Q: What does ωB97M-V/SMD//B3LYP-D4 give for the first transition state in the aqueous cleavage of the Ga-O bond of [Ga(OH)3-OSi(OH)3]⁻ (a cluster model of a silicate of Ga) by H2O2 (keeping its O-O bond) (3 further explicit waters, etchant at 1 mol/L, a path on which the metal first binds the new group; at this point: Ga-O forms and H transfer)?
A: The Wiberg bond index (WBI) for the incipient Ga–O bond is 0.28.